DFT results

formula; case; theory; remark; Ru 3d5/2 BE (vs. E_F, one-point calibration to experiment) [eV]; Ru 3d5/2 relative binding energy (substrate line set to zero) [eV]; initial-state term of ΔE_B(Ru 3d5/2) relative to the substrate line [eV]; core-hole screening contribution to the Ru 3d5/2 BE shift relative to the substrate signal [eV]
Ru(0001), with a quarter layer of O in hcp hollows (2×2); "surface Ru atom (bonded to O and 9 Ru, and to N of the adsorbate; 1.0 Å below the adsorbate-free surface's top heavy atom) beside intact adsorbed SiH2(NEt2)2, coverage 0.57 per nm²"; r²SCAN ΔSCF on r²SCAN+rVV10 geometries; "its lab check passed, but had no case like this; partly dissociated, with a bond stretched by over 18%; at best metastable, as a reacted form is lower; a bond of the surface opens"; 280.15; 0.16; 0.22; -0.06